Formula	Space group	Functional	Lattice constant a [Å]	Lattice constant b [Å]	Lattice constant c [Å]	Density [g/cm³]	Mean distance to the nearest neighbour [Å]	Β of the conventional cell [°]
In2GaAl3N6	Cm	DFT-PBE	12.14	3.272	7.776	5.159	1.953	104.7